DFT results

monoclinic TiMnO₄ (space group P2₁/c), neutral vacant O site (next to 2 Mn and 1 Ti), 36-atom supercell, elemental reference states by r2SCAN+rVV10 => ΔEf 3.09 eV
monoclinic HfPd₅Cu₂ (space group C2/m), neutral vacant Hf site, 32-atom supercell, elemental reference states by r2SCAN+SOC (remark: doubtful: it includes the strain energy of another functional's geometry) => ΔEf 4.91 eV
tetragonal CuO (space group P4₂/mmc), Pb incorporated on the Cu sublattice, doped with 12.5% lead by r2SCAN+SOC => DOS within ~0.4 eV of EF 0.512 states/eV per atom
(1 0 0) triclinic Fe₂Sn₁₃ surface (space group P1̄), 13.6 Å thick by DFT (PBEsol) => mean nearest-neighbor separation 2.603 Å, slab thickness between the outermost nuclei 12.20 Å, separation of the closest pair of atoms 2.426 Å
(0 1 0) monoclinic YHf₅N₆ surface (space group C2/m), 14.5 Å thick by HSE06 hybrid DFT (remark: doubtful: it includes the strain energy of another functional's geometry) => surface energy per unit area 3.18 J m⁻²
orthorhombic Ba₄Cu₃AuAs₄ (space group Imm2) by GAM (remark: doubtful: it includes the strain energy of another functional's geometry) => formation energy from the elements -0.45 eV/atom
BaCaMg (space group C2/m), Na substituting for Ca, 1 in 12 by r2SCAN meta-GGA => DOS within ~0.4 eV of EF 1.134 states/eV per atom
tetragonal Rb₃O₄F (space group I4/mmm) by r2SCAN meta-GGA => V/N 20.2 Å³ per atom
tetragonal TaV₄Mo₅ (space group P4/mmm) by DFT-LDA (remark: doubtful: it includes the strain energy of another functional's geometry) => formation energy from the elements -0.11 eV/atom
Ti2HfIr2CoAlGa (space group I212121) by DFT (PBEsol) => DOS within ~0.4 eV of EF 0.751 states/eV per atom, mixing energy relative to Ti₂HfIr₂CoAl₂ and Ti₂HfIr₂CoGa₂ in the P4̄m2 structure 2.800 meV atom⁻¹
(1 0 0) monoclinic Ca₂Rh₂Sb surface (space group C2/c), 4.8 Å thick by r2SCAN meta-GGA => work function Φ 3.23 eV
rhombohedral Ti₂AlC (space group R3̄m), neutral Al on the Ti site, 28-site supercell by optPBE-vdW => DOS within ~0.4 eV of EF 0.459 states/eV per atom
In2TeMoO8 (space group Cmmm), (100) surface, 10.1 Å film by MACE-MPA-0 (machine-learned potential) => surface energy per unit area 1.02 J m⁻²
rhombohedral HfV₃C₄ (space group R3̄m) by DFT (PBEsol) => formation energy from the elements -0.58 eV/atom
tetragonal Fe₅PtPdNi₃ (space group P4mm) by HSE06 hybrid DFT => computed energy band gap 0.00 eV
tetragonal InAl₂P₂Sb (space group I4̄m2) by LAK => hole effective mass mh* harmonically averaged over directions 0.270 m_0
MgMnGe, (100) film, about 8 Å thick, with In for the outermost Mg by DFT (PBEsol) => magnetic moment 0.81 μB/atom
RhPd2Cu9 (space group P4/mmm) by r2SCAN meta-GGA => a 3.661 Å, lattice constant c 11.03 Å
D019 MoIr₃, Au incorporated on the Ir sublattice, on 1 of 18 sublattice sites by OFR2 (remark: doubtful: it includes the strain energy of another functional's geometry) => substitutional energy 1.71 eV
trigonal LaAuZnAs₂ (space group P3m1) by DFT (PBEsol) (remark: without LO-TO splitting) => highest optical phonon frequency at Γ 193 cm⁻¹
trigonal SnAu₂InBi (space group P3m1) by DFT (PBEsol) => computed energy band gap 0.00 eV
(0 0 1) orthorhombic ScPtAl surface (space group Pnma), 11.3 Å thick by HSE06 hybrid DFT => DOS within ~0.2 eV of EF 0.466 states/eV per atom
orthorhombic Ti₄N₃ (space group Cmmm) by BEEF-vdW => DOS within ~0.4 eV of EF 0.508 states/eV per atom
triclinic Hf₉TiN₄ (space group P1̄), dopant pair: middle by HSE06 hybrid DFT (remark: doubtful: it includes the strain energy of another functional's geometry) => pair interaction energy E_int (negative values indicate attraction) -0.094 eV
CsBrCl2 (space group P63/mmc) by HSE06+BSE => ground-state direct-exciton binding energy 3.159 eV
trigonal CsFeGaF₆ (space group P312), neutral vacant F site, 27-atom supercell, elemental reference states by r2SCAN meta-GGA => ΔEf 5.17 eV
tetragonal La₂Au₃Zn₄Ga (space group P4̄m2) by DFT (PBEsol) => DOS within ~0.4 eV of EF 0.620 states/eV per atom
WCo4Al (space group P-3m1) by HSE06 hybrid DFT => computed energy band gap 0.00 eV
tetragonal MnFe₄PdNi₄ (space group P4mm) by DFT (PBEsol) => formation energy from the elements 0.00 eV/atom
(0 1 0) monoclinic CaGa₄ surface (space group C2/m), 6.1 Å thick by DFT (PBEsol) => DOS within ~0.2 eV of EF 0.481 states/eV per atom
hexagonal Hf₂InN (space group P6₃/mmc), neutral C interstitial, 32-site supercell by r2SCAN+SOC => DOS within ~0.4 eV of EF 0.320 states/eV per atom
Pt3AuZn4 (space group P4/mmm), (110) surface, 4.0 Å film by r2SCAN+SOC => work function Φ 4.77 eV